compound & case & method & remark & quadrupole coupling C_Q of ¹¹⁵In [MHz] & field-gradient asymmetry η \\
\hline
amorphous InGaZnO4 of low density (5.24 g/cm³) & In atom (bonded to 5 O; 3.44 Å from the defect) at interstitial H (charge -1; as H on metal; nearest metals Ga at 1.6 Å, Zn at 1.7 Å, In at 3.3 Å, Ga at 3.4 Å and In at 3.4 Å) & r2SCAN & such values missed their lab check, which had only other elements; a learned potential made the glass; usually not the lowest form at this charge & -288 & 0.56 \\